First-principles data

hafnium (Hf) (P6_3/mmc), one fluorine atom captured by a single vacancy, fluorine with 3 Hf in its first coordination shell by r²SCAN -> nearest F–Hf separation 2.11 angstrom, off-center displacement of F from the vacancy at the nearest ideal Hf site 1.60 angstrom